Calculated properties

| Compound | Case | Functional | Remark | Result |
|---|---|---|---|---|
| amorphous Ga-Zn oxide (Ga:Zn = 5:1) | Ga atom (bonded to 4 O; 2.60 Å from the defect) at interstitial H (charge -1; as a hydroxyl; nearest metals Ga at 2.3 Å, Ga at 2.4 Å, Ga at 2.6 Å, Ga at 2.7 Å and Zn at 3.1 Å) | LAK on r2SCAN geometries | such values missed their lab check; a learned potential made the glass; metals trap two of the electrons | ⁷¹Ga quadrupolar coupling constant C_Q -20.8 MHz |
| amorphous gallium zinc oxide with an atomic Ga:Zn ratio of 2:1 | Ga atom (bonded to 4 O at 1.80 to 1.90 Å), melt-quench model no. 7, without defects | r2SCAN | such values missed their lab check; a learned potential made the glass | ⁷¹Ga quadrupolar coupling constant C_Q -13.1 MHz; electric field gradient asymmetry parameter 0.74 |
| amorphous Ga2O3 | Ga atom (bonded to 4 O at 1.82 to 1.89 Å) (the 3rd highest in coupling of 4 such), defect-free, quenched sample 8 | r2SCAN | such values missed their lab check; a learned potential made the glass; the sign means little, as η is near 1 | ⁷¹Ga quadrupolar coupling constant C_Q 11.9 MHz; electric field gradient asymmetry parameter 0.90 |